| Crystal | Space group | System | Theory | Remark | Result |
|---|---|---|---|---|---|
| BiCa4SbO | Cmcm, orthorhombic | - | RPBE | doubtful: it includes the strain energy of another functional's geometry | E_form -1.50 eV/atom |
| γ-GaSe | R3m | sheet, 3 layers | PET-OMAD-S+D3(BJ) (machine-learned potential) | - | energy of cleavage 0.51 J m⁻² |
| AgCo2Ta | P4/mmm, tetragonal | vanadium on the Ta site, 12.5% V | PBEsol | - | density of states N(E) averaged over approximately EF ± 0.4 eV 0.537 states/eV per atom |
| B3P2N | Cmc21 | - | PBE | - | empirically estimated Vickers hardness 29.48 GPa; polycrystalline longitudinal sound velocity 12.19 km/s; transverse acoustic velocity vT in polycrystalline form 7.911 km/s; Debye temperature from elastic wave velocities 1215 K |
| Ga3In3As4PSb | Pm, monoclinic | - | LDA | - | theoretical band-gap energy 0.00 eV |
| MnP-type CoP(001) | - | 10.9 Å film | revPBE | doubtful: it includes the strain energy of another functional's geometry | surface energy γ 1.23 J m⁻² |
| In4AlP5 | Cm | Ti substituting for In (site 4 of 4), 1 in 12 | PBE | - | a 7.155 Å; cell parameter along the b axis 4.132 Å; c 17.07 Å; mean distance between the dopant and its 4 nearest neighbours 2.432 Å; volume change per atom -1.008 % |
| GeSc2Se2Te2(100) | Imm2, orthorhombic | 5.6 Å film | LDA | - | theoretical band-gap energy 0.48 eV |
| SiGe(010) | C2/c, monoclinic | 11.8 Å film, hydrogen-capped | HSE06@PBE | - | ionization potential 4.81 eV |
| wurtzite AlP(10-10) | P63mc, hexagonal | 6.7 Å film | PBEsol | - | surface energy γ 0.86 J m⁻² |
| ε-TiH2 | I4/mmm | (101) surface, 7.6 Å film | LDA | - | density of states N(E) averaged over approximately EF ± 0.2 eV 0.602 states/eV per atom |
| MgCdZn2O4 | Pm | - | PBE | doubtful: it includes the strain energy of another functional's geometry | E_form -1.74 eV/atom |